Simulation summary

TS of the ligand exchange Si(CH3)2(OCH3)2(g) + Al(CH3)3(g) → Si(CH3)3(OCH3)(g) + Al(CH3O)(CH3)2(g), reaction path with spin multiplicity 1
functional: ωB97X-D3(BJ)
magnitude of the imaginary wavenumber: 161 cm-1
Hirshfeld partial charge summed over the first reactant's atoms: 0.00 e